Calculated properties

crystal	system	theory	remark	passivation reaction energy (negative if exothermic) exchanging atoms with fcc Al and Si (Fermi level at mid-gap of Si0.75Ge0.25) [eV]
Si dangling bond (backed by three O) with Al in place of the Si near the interface of SiO2 on Si0.75Ge0.25(001) strained to Si	3.6 Å from interface 2 on the amorphous SiO₂ side	HISS	one site in one model; a hybrid's energy for a metal is a doubtful reference; not checked against measurements	-2.26